Simulation summary

one Hf atom on free-standing monolayer 1H-WSe2 with two neighbouring empty Se columns / RPBE on r²SCAN+rVV10 geometries (remark: not checked against measurements; leaving the opening costs more) / energy barrier for passing through the monolayer from the landing site: 1.79 eV
one N atom on free-standing monolayer h-BN with a four-atom hole (one B and its three neighbours) / RPBE-D3(0) on r²SCAN+rVV10 geometries (remark: r2SCAN+rVV10 missed the one such barrier measured; bonds of the sheet break open; only between two bound sites, not for getting free; leaving the opening costs more; changing places with one of the sheet's atoms may be far easier; partly strain, at r2SCAN+rVV10's lattice constant) / energy barrier for passing through the sheet from the landing site: 0.06 eV
Cr adatom on free-standing single-layer 1H-MoS2 under 4% biaxial tensile strain, with one S vacancy in the top face and one in the bottom face as close as possible / HSE06+rVV10 on r²SCAN+rVV10 geometries (remark: not checked against measurements; assumes that the spin changes freely) / energy barrier for passing through the monolayer from the landing site: 1.85 eV
single Sc atom on unsupported 1H-phase MoTe2 monolayer with one substitutional O at an upper-face Te site / RPBE on r²SCAN+rVV10 geometries (remark: not checked against measurements; a trap on the path costs more to leave; from below, a trap on the path costs more to leave; the highest hop lies on one face, not in the crossing) / through-layer migration barrier for an atom landing on the upper face, relative to its landing site: 1.66 eV / ΔE‡ for upward passage through the sheet, relative to the landing site on the lower face: 0.22 eV
one S atom on free-standing monolayer 1H-MoS2 with two S vacancies, one in each face and as close as they can be / HSE06-D3(BJ) on r²SCAN+rVV10 geometries (remark: r2SCAN+rVV10 missed the one such barrier measured; bonds of the sheet break open; only between two bound sites, not for getting free; assumes that the spin changes freely; leaving the opening costs more; changing places with one of the sheet's atoms may be far easier; partly strain, at r2SCAN+rVV10's lattice constant) / energy barrier for passing through the sheet from the landing site: 2.39 eV
one K atom on free-standing monolayer 1H-MoSe2 with a vacancy of one Mo and all its six Se neighbours / rev-vdW-DF2 on r²SCAN+rVV10 geometries (remark: not checked against measurements; the empty opening is metastable; leaving the opening costs more) / energy barrier for passing through the monolayer from the landing site: 0.84 eV
free-standing 1H-MoS2 monolayer with one top-face S monovacancy and a single Br atom on the sheet / r²SCAN+rVV10 (remark: r2SCAN+rVV10 missed the one such barrier measured; bonds of the sheet break open; the atom probably desorbs more easily than it passes) / translocation barrier from the upper-side landing site: 8.19 eV / ΔE‡ for passage from below, landing-site reference: 6.29 eV
single Ta atom on unsupported 1H-phase MoTe2 monolayer with one substitutional O at an upper-face Te site / rev-vdW-DF2 on r²SCAN+rVV10 geometries (remark: not checked against measurements; the top is a crossing of two electronic states; the path crosses beside the opening; a trap on the path costs more to leave; from below, a trap on the path costs more to leave) / through-layer migration barrier for an atom landing on the upper face, relative to its landing site: 4.22 eV / ΔE‡ for upward passage through the sheet, relative to the landing site on the lower face: 0.14 eV
one Cl atom on free-standing monolayer h-BN, single B vacancy with 3 rim atoms replaced by O / rev-vdW-DF2 on r²SCAN+rVV10 geometries (remark: r2SCAN+rVV10 missed the one such barrier measured; bonds of the sheet break open; the atom probably desorbs more easily than it passes; partly strain, at r2SCAN+rVV10's lattice constant) / energy barrier for passing through the sheet from the landing site: 3.44 eV
free-standing 1H-WS2 monolayer with one top-face S monovacancy and a single N atom on the sheet / HSE06-D3(BJ) on r²SCAN+rVV10 geometries (remark: r2SCAN+rVV10 missed the one such barrier measured; a lower path may be missing; the atom probably desorbs more easily than it passes; partly strain, at r2SCAN+rVV10's lattice constant) / translocation barrier from the upper-side landing site: 7.42 eV / ΔE‡ for passage from below, landing-site reference: 2.21 eV
one In atom on free-standing graphene with a single C vacancy, at 4% biaxial tension / RPBE on r²SCAN+rVV10 geometries (remark: not checked against measurements; assumes that the spin changes freely; leaving the opening costs more) / energy barrier for passing through the monolayer from the landing site: 1.98 eV
one Nb atom on free-standing monolayer 1H-MoS2 with Re in place of one Mo / HSE06+rVV10 on r²SCAN+rVV10 geometries (remark: not checked against measurements; assumes that the spin changes freely) / energy barrier for passing through the monolayer from the landing site: 0.49 eV
one H atom on free-standing monolayer h-BN with a six-atom hole (one ring) / r²SCAN+rVV10 (remark: r2SCAN+rVV10 missed the one such barrier measured; the atom falls into the opening, which then holds it; leaving the opening costs more) / energy barrier for passing through the sheet from the landing site: 0.00 eV
single Cr adatom on free-standing pristine graphene under 2% biaxial tensile strain / rev-vdW-DF2 on r²SCAN+rVV10 geometries (remark: not checked against measurements; assumes that the spin changes freely) / energy barrier for passing through the monolayer from the landing site: 7.00 eV
single Nb atom on freestanding h-BN monolayer with a 21.8° tilt grain boundary of pentagon-heptagon (5-7) pairs containing N-N bonds / HSE06+rVV10 on r²SCAN+rVV10 geometries (remark: not checked against measurements; a trap on the path costs more to leave; from below, a trap on the path costs more to leave; the highest hop lies on one face, not in the crossing) / through-layer migration barrier for an atom landing on the upper face, relative to its landing site: 1.10 eV / ΔE‡ for upward passage through the sheet, relative to the landing site on the lower face: 1.07 eV
one Sr atom on free-standing monolayer 1H-MoS2 with three empty S columns about one ring / HSE06+rVV10 on r²SCAN+rVV10 geometries (remark: not checked against measurements) / energy barrier for passing through the monolayer from the landing site: 4.17 eV
Re adatom on a free-standing 1T-HfS2 monolayer containing a single top-layer S vacancy / RPBE on r²SCAN+rVV10 geometries (remark: not checked against measurements) / through-layer migration barrier for an atom landing on the upper face, relative to its landing site: 1.61 eV / ΔE‡ for upward passage through the sheet, relative to the landing site on the lower face: 1.92 eV
single W adatom on a free-standing pristine hexagonal SiO2 bilayer / HSE06+rVV10 on r²SCAN+rVV10 geometries (remark: not checked against measurements; the top is a crossing of two electronic states; a lower site may be missing; a trap on the path costs more to leave; assumes that the spin changes freely) / energy barrier for passing through the monolayer from the landing site: 1.24 eV
one Sn atom on a free-standing 1H-WSe2 monolayer with an Se tetravacancy, two adjacent sites vacant in both the top and bottom faces / HSE06+rVV10 on r²SCAN+rVV10 geometries (remark: not checked against measurements; leaving the opening costs more) / energy barrier for passing through the monolayer from the landing site: 1.21 eV / activation energy for penetration of the sheet from its lowest-energy site: 1.33 eV
single Re atom on unsupported 1H-phase MoTe2 monolayer with one Mo atom removed / r²SCAN+rVV10 (remark: not checked against measurements; a trap on the path costs more to leave; leaving the opening costs more) / energy barrier for passing through the monolayer from the landing site: 0.45 eV
Na adatom on free-standing single-layer 1H-MoS2 under 4% biaxial tensile strain, with one S vacancy in the top face and one in the bottom face as close as possible / r²SCAN+rVV10 (remark: not checked against measurements; the highest hop lies on one face, not in the crossing) / energy barrier for passing through the monolayer from the landing site: 2.77 eV
single Hf atom on freestanding 1T-HfS2 monolayer with two S vacancies at nearest sites on opposite faces / RPBE on r²SCAN+rVV10 geometries (remark: not checked against measurements; a trap on the path costs more to leave; assumes that the spin changes freely) / energy barrier for passing through the monolayer from the landing site: 1.59 eV
single Fe atom on free-standing graphene with a six-atom vacancy (one ring removed) whose 6 edge atoms are each terminated by one H / RPBE on r²SCAN+rVV10 geometries (remark: not checked against measurements; the top is a crossing of two electronic states; assumes that the spin changes freely) / energy barrier for passing through the monolayer from the landing site: 0.73 eV
one Cl atom on free-standing graphene with a divacancy whose 4 rim atoms are replaced by N and O in turn / RPBE-D3(0) on r²SCAN+rVV10 geometries (remark: r2SCAN+rVV10 missed the one such barrier measured; bonds of the sheet break open; the atom probably desorbs more easily than it passes; partly strain, at r2SCAN+rVV10's lattice constant) / energy barrier for passing through the sheet from the landing site: 2.28 eV